Calculated properties

- GaAlGe (F-43m): DFT-r2SCAN DOS at E_F 0.17 per eV per atom
- AuPd6Ba2B (R-3m, no. 166): DFT-r2SCAN DOS at E_F 0.20 per eV per atom
- MoSi2-type Au2Al (I4/mmm): DFT-r2SCAN DOS at E_F 0.22 per eV per atom
- Sn3Ca3Sr4N2 (Cmmm, no. 65): DFT-r2SCAN DOS at E_F 0.11 per eV per atom
- Au4Mg5Ge (P4/mmm, no. 123): DFT-r2SCAN DOS at E_F 0.26 per eV per atom
- AgCu2PdSc4 (R-3m, no. 166): DFT-r2SCAN DOS at E_F 0.68 per eV per atom
- Mn4CeS8 (R-3m, no. 166): DFT-r2SCAN DOS at E_F 0.42 per eV per atom
- VCo2Se4 (C2/m, no. 12): DFT-r2SCAN DOS at E_F 0.37 per eV per atom